Calculated properties

hexagonal tantalum(III) nitride (TaN) (P-62m), Bi diffusion by exchange with a vacancy, Ta-substitutional, in a pair with V_Ta, rich limits at Δμi = 0 or zero vacancy formation energy, whichever is reached first, without other compounds / optB86b-vdW on r2SCAN geometries (remark: the same calculation in r2SCAN missed its lab check; may not be converged with the cell's size; diffusion in real samples may be far faster) / activation energy of diffusion with equilibrium vacancies, Ta-rich 7.46 eV / activation energy of diffusion with equilibrium vacancies, N-rich 4.78 eV
CoSi2 (Fm-3m), Zn migration by the vacancy mechanism, on Si's site, paired with a vacancy of Si, rich limits set by the pure elements or spontaneous vacancies, ignoring other compounds / PBEsol on r2SCAN geometries (remark: the same calculation in r2SCAN missed its lab check; a structure wasn't relaxed in its final electronic state; an upper bound; diffusion in real samples may be far faster) / activation energy of diffusion with equilibrium vacancies, Co-rich 3.01 eV / activation energy of diffusion with equilibrium vacancies, Si-rich 3.88 eV
hexagonal AlTi2N (P6_3/mmc), Cr diffusion by exchange with a vacancy, on the Al sublattice, in a pair with one Al vacancy / optB86b-vdW on r2SCAN geometries (remark: the same calculation in r2SCAN missed its lab check; diffusion in real samples may be far faster) / activation energy for diffusion including the vacancy formation energy relative to bulk aluminum 3.97 eV
VN (P-6m2), Pt migration by the vacancy mechanism, on V's site, paired with a vacancy of V, rich limits set by the pure elements or spontaneous vacancies, ignoring other compounds / r2SCAN (remark: this method missed its lab check; a structure wasn't relaxed in its final electronic state; diffusion in real samples may be far faster) / activation energy of diffusion with equilibrium vacancies, V-rich 6.54 eV / activation energy of diffusion with equilibrium vacancies, N-rich 3.83 eV